Heusler TiPd2Al in Fm-3m, (110) surface, 19.7 Å film by r2SCAN meta-GGA => specific surface energy 1.58 J m-2
Nb4NiPt3Si8 in I-42m by SOGGA => E_f -0.68 eV per atom
La2Pt3AgSn4 in P-4m2, bismuth replacing tin (Bi_Sn) (site 2 of 3), on 1 of 16 sublattice sites by optB88-vdW (remark: doubtful: it includes the strain energy of another functional's geometry) => substitutional energy 0.81 eV
Hf6NiSe2 in P-62m by BLYP (remark: doubtful: it includes the strain energy of another functional's geometry) => E_f -0.48 eV per atom
TiNbWAl in P4mm by PET-OMat-S (machine-learned potential) (remark: without LO-TO splitting) => highest-frequency Γ mode without LO–TO splitting 290 1/cm
Cs2PdH4 in P4_2/mnm, neutral hydrogen interstitial (H_i), supercell of 28 atoms by HSE06 hybrid DFT => calculated largest spacing between adjacent energy levels near the Fermi level 1.922 eV, calculated occupied-unoccupied gap 1.922 eV, net spin magnetization integrated over the cell 1 Bohr magnetons, largest on-site spin moment 0.351 Bohr magnetons
In2Pd4SnSbBi2 in Cm by DFT (PBEsol) => DOS near E_F (about ±0.4 eV) 0.390 states/eV per atom, G_H 26.12 GPa, Hill Young's modulus E_H 71.64 GPa, maximum zone-centre vibrational frequency of the computational cell 190.0 1/cm, ΔE_mix vs. C2/m InPd2SnBi and C2/m InPd2SbBi 0.100 meV atom⁻¹, Poisson's ratio (Hill) 0.371
Nb4Rh in R-3m by PET-OMat-S (machine-learned potential) => incompressibility 187 GPa